DFT results

According to HSE06, Al-site Ag in aluminum nitride (charge 0, spin 1, about C1 symmetry, nucleus: N with 3 Al at 1.88 Å and 1 Ag at 2.17 Å, 3.42 Å from the atom with the most spin) has a principal ¹⁴N hyperfine value (smallest in size) of -0.09 MHz, a principal ¹⁴N hyperfine value (middle in size) of 1.06 MHz, a principal ¹⁴N hyperfine value (largest in size) of 31.4 MHz and a core-polarization part of the isotropic ¹⁴N hyperfine coupling of -10.8 MHz.

At the HSE06 level, a defect pair of O-site N and O-site N in magnesium oxide (charge +1, spin 1/2, about D2h symmetry, nucleus: N with 1 N at 1.47 Å and 4 Mg at 1.97 to 2.25 Å, part of the defect and with the most spin, mean of 2 alike) (remark: this charge is never the stable one) shows a principal ¹⁴N hyperfine value (smallest in size) of -8.84 MHz, a principal ¹⁴N hyperfine value (middle in size) of -9.44 MHz, a principal ¹⁴N hyperfine value (largest in size) of 57.8 MHz and a core-polarization part of the isotropic ¹⁴N hyperfine coupling of -21.8 MHz.

At the HSE06 level, a defect pair of a B-on-N antisite and an interstitial H atom in hexagonal boron nitride (at the measured lattice, charge 0, spin 1/2, about Cs symmetry, nucleus: N with 3 B at 1.43 to 1.46 Å, 2.55 Å from the atom with the most spin, mean of 2 alike) shows a principal ¹⁴N hyperfine value (smallest in size) of 2.30 MHz, a principal ¹⁴N hyperfine value (middle in size) of 2.35 MHz, a principal ¹⁴N hyperfine value (largest in size) of 6.46 MHz and a core-polarization part of the isotropic ¹⁴N hyperfine coupling of -1.17 MHz.

According to HSE06, a defect pair of Ga-site Ca and Ga-site Mg in gallium nitride (charge -1, spin 1/2, about Cs symmetry, nucleus: N with 4 Ga at 1.93 to 1.97 Å, 2.9 Å from the atom with the most spin, mean of 2 alike) has a principal ¹⁴N hyperfine value (smallest in size) of 1.62 MHz, a principal ¹⁴N hyperfine value (middle in size) of 1.62 MHz, a principal ¹⁴N hyperfine value (largest in size) of 9.70 MHz and a core-polarization part of the isotropic ¹⁴N hyperfine coupling of -2.59 MHz.